{"formula": "δ-WN", "sg": "P-6m2", "case": "+4.5% uniaxial strain along [0001]", "xc": "LDA", "density of states N(E) averaged over approximately EF ± 0.2 eV [states/eV per atom]": 0.521, "mean Fermi speed [10⁵ m/s]": 7.201, "ΔE vs. the undeformed cell [meV atom⁻¹]": 32.73, "uniaxial stress σ (positive in tension) [GPa]": 24.69}
{"formula": "NiCuSr₂O₃Se", "sg": "P4/nmm", "xc": "HSE06", "calculated VBM–CBM gap [eV]": 0.00}
{"formula": "ZnBeSe₂", "sg": "Pm", "xc": "r2SCAN", "energy relative to the Cm ordering [meV atom⁻¹]": 7.473}
{"formula": "AgCuSn", "sg": "I4/mmm", "xc": "PBEsol", "heat of formation [eV atom⁻¹]": 0.01}
{"formula": "SnNbS₂Se₂", "sg": "C2/m", "case": "+4.5% shear strain between [010] and [001]", "xc": "r²SCAN+D3(BJ)", "calculated VBM–CBM gap [eV]": 0.00}
{"formula": "SrLuFe2O5", "sg": "P4/mmm", "xc": "HISS", "maximum local spin moment [Bohr magnetons]": 3.971}
{"formula": "HfSnO4", "sg": "P-4m2", "case": "at 12 GPa", "xc": "PBEsol", "directionally averaged hole effective mass (harmonic mean) [m₀]": 1.412}
{"formula": "Co₄CaSrC₄", "sg": "I422", "xc": "r²SCAN-L", "density of states N(E) averaged over approximately EF ± 0.2 eV [states/eV per atom]": 0.557}
{"formula": "AlB₄N₅", "sg": "I4̄m2", "case": "-1.5% biaxial strain in the (100) plane", "xc": "r2SCAN", "cell volume per atom [Å³/atom]": 6.5}
{"formula": "Cd2Be3Te5", "sg": "I-4m2", "xc": "MS0", "directionally averaged hole effective mass (harmonic mean) [m₀]": 0.295}
{"formula": "Nb7Co6", "sg": "R-3m", "xc": "r2SCAN", "cell length a [Å]": 4.952, "cell parameter along the c axis [Å]": 25.84, "D_calc [g/cm³]": 9.110, "avg. NN distance rNN [Å]": 2.529, "d_min(Nb–first shell) [Å]": 2.500, "d_max from Nb to its first coordination shell [Å]": 3.145}
{"formula": "Ga₃PtCd₃Ge₂", "sg": "P6̄2m", "xc": "HSEsol", "calculated VBM–CBM gap [eV]": 0.00}
{"formula": "C₁₀H₄P₂S₂", "sg": "P2₁/c", "xc": "r²SCAN+D3(BJ)", "calculated Eg^dir [eV]": 1.603}
{"formula": "ErSb₂O₄Cl", "sg": "P4/mmm", "xc": "r²SCAN+SOC", "net magnetization [μB/atom]": 0.37}
{"formula": "TlAg₂KSe₂", "sg": "P3̄m1", "xc": "PET-OMat-S (machine-learned potential)", "heat of formation [eV atom⁻¹]": -0.48}
{"formula": "BiY₃O₆", "sg": "R3̄", "xc": "AM05", "electron band mass [m₀]": 2.70}